DFT results

When the reaction C2H5O* + H2O → EtOH + OH* at a full inhibitor layer of ethanol (bound by EtOH + OH* → C2H5O* + H2O; 3.4 per nm²) on amorphous SiO2 with 4.1 OH per nm² (1.45 nm² cell, gas at 10 Pa) is calculated with transition-state theory on rev-vdW-DF2//r2SCAN+rVV10 (remark: r2SCAN+rVV10 missed its lab check on layers' densities and losses; one patch of a glass that a learned potential made; the slab has a lower form), the −kB d ln k_des/d(1/T) of the gaseous product at 250 °C is 0.44 eV and the log10[k_des(product) (s⁻¹)] at 250 °C is 12.0. When the reaction O-H* + HfCp(OMe)3 → O-Hf(C5H5)(OMe)2* + MeOH (HfCp(OMe)3 = (cyclopentadienyl)trimethoxohafnium) on non-crystalline TiO2 with 4.1 surface OH groups per square nanometer (1.46 nm² cell, gas at 10 Pa) is calculated with transition-state theory on optB88-vdW//r2SCAN+rVV10 (remark: not checked against measurements; one patch of a glass that a learned potential made; with estimated vibrations), the −kB d ln k_des/d(1/T) of the gaseous product at 250 °C is 1.24 eV and the log10[k_des(product) (s⁻¹)] at 250 °C is 6.5. When the reaction O-H* + Hf(MeCp)2Me(OMe) → O-Hf(MeCp)2Me* + MeOH (Hf(MeCp)2Me(OMe) = methoxo(methyl)bis(methylcyclopentadienyl)hafnium) at a full inhibitor layer of bis(dimethylamino)dimethylsilane (bound by SiMe2(NMe2)2 + H* → SiC4H12N* + C2H7N; 1.7 per nm²) on non-crystalline HfO2 with 6.7 surface OH groups per square nanometer (1.19 nm² cell, gas at 10 Pa) is calculated with transition-state theory on rev-vdW-DF2//r2SCAN+rVV10 (remark: not checked against measurements; a product has no bond to the surface, and might desorb; a surface atom is drawn up, over an unknown barrier; one patch of a glass that a learned potential made; with estimated vibrations), the −kB d ln k_des/d(1/T) of the gaseous product at 250 °C is 0.77 eV and the log10[k_des(product) (s⁻¹)] at 250 °C is 8.3. We ran transition-state theory on HSE06-D3(BJ)//r2SCAN+rVV10 on the reaction C4H4N* + H2 → pyrrole + H* at a full inhibitor layer of pyrrole (bound by pyrrole + OH* → C4H4N* + H2O; 2.7 per nm²) on non-crystalline Al2O3 with 7.2 surface OH groups per square nanometer (1.11 nm² cell, gas at 10 Pa) (remark: r2SCAN+rVV10 missed its lab check on layers' densities and losses; one patch of a glass that a learned potential made; the slab has a lower form) and found that its −kB d ln k_des/d(1/T) of the gaseous product at 250 °C is 0.64 eV and its log10[k_des(product) (s⁻¹)] at 250 °C is 10.0. When the reaction NH2* + aniline → NHPh* + NH3 on amorphous Si3N4 with surface densities of 4.3 NH2 and 4.3 NH per nm² (1.16 nm² cell, gas at 10 Pa) is calculated with transition-state theory on r2SCAN+rVV10 (remark: not checked against measurements; its edge-sharing tetrahedra may be unusually reactive; one patch of a glass that a learned potential made; the slab has a lower form; with estimated vibrations), the −kB d ln k_des/d(1/T) of the gaseous product at 250 °C is 0.49 eV, the log10(ν_des / s⁻¹) of the gaseous product at 250 °C is 16.4 and the log10[k_des(product) (s⁻¹)] at 250 °C is 11.7. We ran transition-state theory on HSE06-D3(BJ)//r2SCAN+rVV10 on the reaction O-H* + MoO2Cl2 → O-MoO2Cl* + HCl at a full inhibitor layer of acetic acid (bound by AcOH + OH* → C2H3O2* + H2O; 5.7 per nm²), less one molecule per cell, on model of the native oxide film on cobalt, wurtzite CoO(0001) with bridging OH at a surface density of 5.7 nm⁻² (1.40 nm² cell, gas at 10 Pa) (remark: not checked against measurements; with estimated vibrations) and found that its −kB d ln k_des/d(1/T) of the gaseous product at 400 °C is 0.41 eV and its log10[k_des(product) (s⁻¹)] at 400 °C is 11.9.